We ran r2SCAN+rVV10 on the etch step (*N)2(*NH)SiF + CH2F2(g) → (*N)2SiF2 + *NH(CH2F) (CH2F2 breaking the Si-N back bond (to *NH)) on β-Si3N4 (0001) slab with 6.0 surface NH2 and 6.0 surface NH per square nanometer (1.50 nm^2 surface supercell) (remark: not checked against measurements) and found that its adsorption energy before reaction (negative if bound) is -0.29 eV.
When a surface Al atom (bonded to 3 O, and to N of the adsorbate; 0.3 Å above the adsorbate-free surface's top heavy atom; one of 2 alike) beside reacted Ta(NMe2)5 (split into C8H24N4Ta (on Al and O) and C2H6N (on Al)) on bare α-Al2O3(0001) (coverage 0.73 per nm²) is calculated with PBEsol ΔSCF on r2SCAN+rVV10 geometries (remark: its lab check passed, but had no case like this; other products may be lower), the core-level Al 2p3/2 binding-energy shift (relative to the substrate's own line) is -0.61 eV.
We ran r2SCAN-D4//ωB97X-D3(BJ) on the gas-phase dissociative ionization e⁻ + RuHF2 → RuF2⁺ + H + 2 e⁻ (remark: not checked against measurements) and found that its thermochemical threshold energy at 0 K is 12.69 eV.
We ran r2SCAN+rVV10//rev-vdW-DF2 on the bond-breaking step that turns adsorbed CH3CH(CH2)NC(CH3)NCH(CH3)CH3 into adsorbed CH3CH(CH)NC(CH3)NCH(CH3)CH3 plus hydrogen adatom on Al/Co-terminated CoAl(110) (remark: the same calculation in rev-vdW-DF2 missed its lab check; the program warned about an electronic state; the slab's lower magnetic state isn't used) and found that its activation barrier from the adsorbed reactant is 0.39 eV.
When gaseous CH2=CHCN (name: acrylonitrile) is calculated with CCSD(T)//ωB97X-D3(BJ) (remark: more diffuse functions might bind the anion more; the ion is at best metastable; a dipole-bound anion wouldn't show in this basis), the adiabatic electron affinity is -0.15 eV.
We ran optB88-vdW//rev-vdW-DF2 on CoCl on Co/Si-terminated CoSi(100) (remark: the same calculation in rev-vdW-DF2 missed its lab check) and found that its formation energy (against Co(s), HCl(g) and H2(g)) is -0.91 eV.
We ran LAK on r2SCAN geometries on an O atom (bonded to 1 In, 1 Ga and 1 Zn; 3.18 Å from the defect) at interstitial H (charge -1; as H on metal; nearest metals In at 1.7 Å, Zn at 2.8 Å, Ga at 3.6 Å and Ga at 3.8 Å) in low-density amorphous structure of InGaZnO4 at 4.75 grams per cubic centimetre (remark: such values missed their lab check; a learned potential made the glass; usually not the lowest form at this charge) and found that its quadrupole coupling C_Q of ¹⁷O is 4.95 MHz.
When interstitial O in the subsurface of Al-terminated Al3Ti(110) (weakest-bound of 7 O_ads per cell (10.0 nm⁻²) taken to its lowest-energy site with depth between 2.15 and 5 Å, the rest remaining O_ads) is calculated with BEEF-vdW on rescaled rev-vdW-DF2 geometries (remark: the same calculation in rev-vdW-DF2 missed its lab check on pure metals; the layer reconstructs the surface, and other reconstructions may be lower; reference state: metastable, as a structure with one of the layer's atoms under the surface lies lower), the energy relative to O on the surface is 1.65 eV.
When the reaction [C5H7O2]* + Ru(EtCp)2 → EtCp* + [C5H7O2]Ru(EtCp)* (Ru(EtCp)2 = bis(ethylcyclopentadienyl)ruthenium) at a full inhibitor layer of acetylacetone (enol) (bound by Hacac + OH* → C5H7O2* + H2O; 3.1 per nm²), less one molecule per cell, on amorphous Ta2O5 with 4.7 OH per nm² (1.27 nm² cell, gas at 10 Pa) is calculated with transition-state theory on r2SCAN+rVV10 (remark: not checked against measurements; a lower path may exist; from a constrained structure, not a true saddle; one patch of a glass that a learned potential made; the constraint may raise the top; the product can fall back, so it assumes a further step that takes 1 s; the slab has a lower form; with estimated vibrations), the log10 of the net rate per site in s⁻¹, ignoring competing reactions (150 °C) is -42.1, the log10 of the net rate per site in s⁻¹, ignoring competing reactions (250 °C) is -34.6 and the log10 of the net rate per site in s⁻¹, ignoring competing reactions (350 °C) is -31.1.
We ran DFT (r2SCAN) on Au on N's site in Ti2N (P42/mnm) (rich limits set by the pure elements or spontaneous vacancies, ignoring other compounds) (remark: not checked against measurements) and found that its solution energy (Ti-rich, Au from bulk Au) is 3.81 eV and its solution energy (N-rich, Au from bulk Au) is 8.21 eV.
When adsorbed atomic Cl on the Si termination of C54-TiSi2(111) with Si preadsorbed at 8.8 atoms nm⁻² (cell cross-section 1.36 nm^2) is calculated with rev-vdW-DF2, the shortest bond from adsorbate Cl to surface Si is 2.09 Å.
When a freestanding (-101)-oriented monoclinic HfO2 (P21/c) thin film with a thickness of 8 cation layers (4 H2O adsorbed on each surface per 35 Å² cell) is calculated with one-shot HSE06 on r2SCAN+rVV10 orbitals and geometries (remark: not checked against measurements; some molecules are loosely bound and turn easily; sensitive to the arrangement of H), the change in ionisation energy from the bare film (from the bulk band edge, mean of both faces) is -0.94 eV.
When the elementary step CH2CHCHCH* + * → CHCHCHCH* + H* on θ-CuAl2(001) with Al termination is calculated with rev-vdW-DF2, the C-H distance in the transition state (breaking bond) is 1.75 Å, the magnitude of the transition state's imaginary frequency (rigid slab) is 783 cm-1, the net Bader charge on the adsorbate in the transition state is -2.36 e and the zero-point correction to the forward barrier is -0.16 eV.
We ran ωB97M-V//ωB97X-D3(BJ) on the SiF2Cl⁺ + Cl dissociation pathway of isolated SiF2Cl2⁺ (remark: not checked against measurements) and found that its dissociation energy at 0 K is 1.50 eV.
When the band of the C-C stretch of CH bonded to two C and Ru (mixed with the skeletal bend at Ru bonded to five C and two O; the lower in wavenumber of 2 such; one mode per cell) at the reacting site after the step O-H* + RuCp2 → O-Ru(C5H5)* + CpH on alpha-cristobalite SiO2 (101) surface carrying 4.9 × 10¹⁴ single silanols/cm² (supercell cross-section 1.6 nm²) is calculated with rev-vdW-DF2 (remark: the product may have lower forms), the mean length of the stretching bonds is 1.441 Å.
We ran DFT-PBEsol on interstitial H in a stack of orthorhombic Hf0.5Zr0.5O2 between TiN(111) electrodes (1.8 Å from the electrode's outer plane at interface 2, 6.3×10¹³ per cm²) (remark: one site in one model) and found that its number of Bader electrons that the electrode gains from the defect is -0.17 and its Bader charge of the H atom is -0.62 e.